Simulation summary

When AuTi4N2S (space group P-6m2) is calculated with r²SCAN, the real permittivity ε′ at 633 nm is -3.5 and the optical dielectric constant (imaginary part, 633 nm) is 21. We ran r²SCAN on Nb3Mn2Ru (space group P4/mmm) and found that its formation energy is -0.1 eV atom⁻¹. When SmZnGa (space group P6_3/mmc) is calculated with r²SCAN (remark: metallic, and in good metals electrons carry most of the heat), the bulk-to-shear modulus ratio is 1.30, the longitudinal sound velocity is 4.56 km/s, the speed of sound (transverse waves) is 2.81 km/s, the average sound speed v_avg is 3.10 km/s, the Debye temperature is 334 K and the κ_L,min is 0.74 W m-1 K-1. We ran r²SCAN on Pt2PdIn (space group P4/mmm) and found that its average Bader charge of Pt is -0.47 e, its average Bader charge of Pd is -0.12 e and its average Bader charge of In is 1.06 e. We ran r²SCAN on Mn2Fe2Co2GaAl (space group P-4m2) and found that its average Bader charge of Mn is 0.44 e, its average Bader charge of Fe is -0.64 e, its average Bader charge of Co is -0.68 e, its average Bader charge of Ga is 0.02 e and its average Bader charge of Al is 1.74 e. We ran r2SCAN+rVV10 on Ca3Au2Sb2 (space group C2/m) and found that its shear elastic modulus is 27.3 GPa, its E-modulus is 70.2 GPa, its Poisson's ratio σ is 0.28, its calculated density is 6.86 g/cm3, its B is 52.5 GPa and its universal elastic anisotropy index is 0.33. When MnPaAsO6 (space group P-31c) is calculated with r2SCAN+U shifted to the HSE06 gap, the ordinary refractive index at 589 nm is 2.15 and the index of refraction along c at a wavelength of 589 nm is 1.97. We ran r2SCAN+U on CsTlUCl6 (space group P-31c) and found that its U 5f PDOS per atom integrated over occupied states is 2.7, its VBM-referenced center of mass of the occupied U 5f partial DOS is -0.79 eV, its Cl 3p PDOS per atom integrated over occupied states is 5.4 and its VBM-referenced center of mass of the occupied Cl 3p partial DOS is -2.38 eV. When Na2PaNpTe4 (space group P2/m) is calculated with r2SCAN+rVV10, the mean Bader atomic volume of sodium is 10.0 Å^3, the mean Bader atomic volume of protactinium is 24.4 Å^3, the mean Bader atomic volume of neptunium is 24.0 Å^3 and the mean Bader atomic volume of tellurium is 46.9 Å^3. When CH6N2O3 (space group Pbcn) is calculated with r2SCAN+rVV10, the energy above the ground-state hull is 275 meV/atom, the cohesive energy (E_coh) is 3.90 eV atom⁻¹ and the calculated density is 1.60 g/cm3. We ran r²SCAN on Pa2VO6 (space group Pnnm) and found that its saturation magnetisation μ_0M_s is 0.26 T. When YAgP2Se6 (space group P-31c) is calculated with r2SCAN+rVV10, the splitting of the top two valence bands is 0.00 eV. We ran r2SCAN+rVV10 on Ba2IrSbN (space group P4/mmm) and found that its Ba 5p PDOS per atom integrated over occupied states is 6.0, its centre of gravity of the occupied Ba 5p states with respect to the Fermi energy is -13.50 eV, its Ir 5d PDOS per atom integrated over occupied states is 7.6, its centre of gravity of the occupied Ir 5d states with respect to the Fermi energy is -2.41 eV, its Sb 5s PDOS per atom integrated over occupied states is 1.8 and its centre of gravity of the occupied Sb 5s states with respect to the Fermi energy is -8.42 eV. When HfMnCo2 (space group Fm-3m) is calculated with r²SCAN, the shortest Hf–Co bond length is 2.62 Å and the shortest Mn–Co bond length is 2.62 Å. We ran r2SCAN shifted to the HSE06 gap on Ba2V4Te3O18 (space group C2/c) and found that its threshold energy for direct absorption of 1 per micrometer is 4.25 eV, its calculated absorption onset relative to the band gap is 0.05 eV, its threshold energy for direct absorption of 10 per micrometer is 4.33 eV, its α at 589 nm (direct transitions only) is 0.00 per μm and its ideal solar cell efficiency for a 0.5 μm thick absorber with direct absorption only is 0.0 %. We ran r²SCAN on Tb2InGe2 (space group P4/mbm) (remark: metallic, and in good metals electrons carry most of the heat) and found that its bulk-to-shear modulus ratio is 1.99, its longitudinal sound velocity is 3.84 km/s, its speed of sound (transverse waves) is 2.11 km/s, its average sound speed v_avg is 2.35 km/s, its Debye temperature is 247 K and its κ_L,min is 0.56 W m-1 K-1. When Ba5Bi2 (space group C2/c) is calculated with r2SCAN+rVV10, the average electron effective mass is 1.40 m_e. When SrNiRhGe2 (space group I-4m2) is calculated with r²SCAN, the unsigned quadrupole coupling constant (QCC) of Ni is 7.99 MHz, the highest-frequency Ni NQR line is 4.00 MHz, the Rh-site V_zz is -3.03 ×10²¹ V/m², the asymmetry parameter of the electric field gradient at Rh is 0.00, the Ge-site V_zz is 7.44 ×10²¹ V/m² and the asymmetry parameter of the electric field gradient at Ge is 0.54. When ZrPdGa2 (space group Cmcm) is calculated with r²SCAN, the reflectivity for light of wavelength 450 nm is 51 %, the reflectivity for light of wavelength 550 nm is 51 %, the reflectivity for light of wavelength 633 nm is 52 % and the reflectivity for light of wavelength 650 nm is 53 %. When Ba2ZnAlF9 (space group Pnma) is calculated with r2SCAN shifted to the HSE06 gap, the long-wavelength refractive index is 1.50, the optical permittivity ε_opt is 2.24, the RI at 589 nm is 1.50, the birefringence Δn at long wavelengths is 0.002, the birefringence at a wavelength of 589 nm is 0.002 and the reciprocal dispersive power is 110. We ran r2SCAN+rVV10 on the 119Sn Mössbauer effect in ZnSn2As3 (space group Cc) and found that its mean IS (vs. CaSnO3 or SnO2) is 2.20 mm/s. We ran r²SCAN on Hf3Fe2Co (space group P4/mmm) and found that its shortest Hf–Fe bond length is 2.71 Å and its shortest Hf–Co bond length is 2.74 Å. We ran r2SCAN + SOC on Mn2Pd3 (space group I4/mmm) and found that its magnetocrystalline anisotropy coefficient is -0.69 MJ/m³ and its magnetocrystalline anisotropy (MCA) is -0.16 meV per magnetic atom. When Li2FeSnO4 (space group C2/c) is calculated with r2SCAN+U, the shortest Sn–O bond length is 2.04 Å, the shortest Fe–O bond length is 2.06 Å and the shortest Li–O bond length is 2.11 Å. We ran r²SCAN on CaP6N12H4 (space group Cmce) and found that its splitting of the top two valence bands is 0.00 eV. When SrPtAu2In (space group Imm2) is calculated with r²SCAN, the unsigned quadrupole coupling constant (QCC) of In is 79.3 MHz and the highest-frequency In NQR line is 13.2 MHz. We ran r²SCAN on BaSrCaAu2 (space group C2/m) and found that its Ba-site V_zz is 6.27 ×10²¹ V/m², its asymmetry parameter of the electric field gradient at Ba is 0.10, its unsigned quadrupole coupling constant (QCC) of Ba is 35.8 MHz, its highest-frequency Ba NQR line is 17.9 MHz, its Sr-site V_zz is 2.87 ×10²¹ V/m² and its asymmetry parameter of the electric field gradient at Sr is 0.53. We ran r²SCAN on La3MgSn12 (space group P4/mmm) and found that its Mg-site V_zz is -0.10 ×10²¹ V/m², its asymmetry parameter of the electric field gradient at Mg is 0.00, its unsigned quadrupole coupling constant (QCC) of Mg is 0.492 MHz and its highest-frequency Mg NQR line is 0.148 MHz. We ran r²SCAN on Sc2TaMn5B2 (space group P4/mbm) and found that its shortest Mn–B bond length is 2.17 Å, its shortest Ta–Mn bond length is 2.65 Å and its shortest Sc–B bond length is 2.68 Å. When ScNi2B4 (space group Immm) is calculated with r²SCAN, the Sc 3d PDOS per atom integrated over occupied states is 2.0, the centre of gravity of the occupied Sc 3d states with respect to the Fermi energy is -3.66 eV, the Ni 3d PDOS per atom integrated over occupied states is 8.7, the centre of gravity of the occupied Ni 3d states with respect to the Fermi energy is -2.80 eV, the B 2p PDOS per atom integrated over occupied states is 2.6 and the centre of gravity of the occupied B 2p states with respect to the Fermi energy is -4.84 eV. When K3Ga2As2 (space group Immm) is calculated with r2SCAN+rVV10, the centre of gravity of the occupied As 4s states with respect to the Fermi energy is -10.83 eV, the As 4p PDOS per atom integrated over occupied states is 4.1 and the centre of gravity of the occupied As 4p states with respect to the Fermi energy is -2.56 eV. When NaPaBr6 (space group C2/m) is calculated with r2SCAN+rVV10 shifted to the HSE06 gap, the threshold energy for direct absorption of 1 per micrometer is 3.68 eV, the calculated absorption onset relative to the band gap is 0.25 eV, the threshold energy for direct absorption of 10 per micrometer is 3.75 eV, the α at 589 nm (direct transitions only) is 0.00 per μm and the ideal solar cell efficiency for a 0.5 μm thick absorber with direct absorption only is 0.9 %.